Simulation summary

Calculations on Ta_Hf near the a-HfO2/a-SiO2 interface (0.1 Å into the amorphous HfO2 from interface 2, at a site bonded to 7 O) with HSE06 (remark: one site in one model) yield an integrated spin density in charge state +1 of 0.00 Bohr magnetons, a nearest-neighbour distance of the Ta atom (Ta–O), q = +1 of 1.892 Å and an IAO-based partial atomic charge on Ta at total charge +1 of 1.92 e.
Calculations on interstitial O in the SiO2/Si(110) interface region (5.7 Å into the amorphous SiO2 from interface 2, bonded to 1 H + 1 O at charge 0, bonded to 1 H + 1 Si at charge -2) with HSE06 (remark: one site in one model; the defect moves or rebonds away from this site) yield an integrated spin density in charge state 0 of 0.00 Bohr magnetons, a nearest-neighbour distance of the O atom (O–H), q = 0 of 0.965 Å and an IAO-based partial atomic charge on O at total charge 0 of -0.40 e.